Calculations on Ba on Ga's site in zinc-blende GaSb (F-43m) with r2SCAN+rVV10 yield a shortest Ba–Sb bond length, q = +1 of 3.19 Å, a displacement of Ba from the lattice site in charge state +1 of 1.45 Å, a shortest Ba–Sb bond length, q = 0 of 3.21 Å, a displacement of Ba from the lattice site in charge state 0 of 1.45 Å, a shortest Ba–Sb bond length, q = -1 of 3.13 Å and a displacement of Ba from the lattice site in charge state -1 of 1.37 Å.